At the rev-vdW-DF2 level, adsorbed CH on Ir(111) with preadsorbed O at 9.7 atoms/nm² (supercell area of 1.03 nm²) (remark: the layer rearranges into a higher form than its reference, and a lower one may exist; the search may have missed a lower arrangement of the layer) shows a d(C_ads–Ir_surf), shortest of 2.00 Å and a C–H bond length in the adsorbate of 1.10 Å.